Simulation summary

We ran r²SCAN on Fe2GaPt8 (C2/m) and found that its electronic DOS at the Fermi energy is 0.65 per eV per atom.